compound & case & functional & remark & reaction energy for chemisorption from the gas, with reaction at the surface (negative = exothermic) [eV] \\
\hline
Sn(NMe2)4 adsorbed on Si(100)-(2×1), with one H on each dimer atom & coverage 0.85 per nm², reacted: split into SnC6H18N3 (on Si) and C2H6N (on Si), 1 Sn-N bond opened & ωB97M-V//r2SCAN+rVV10 & not checked against measurements; other products may be lower & -1.40 \\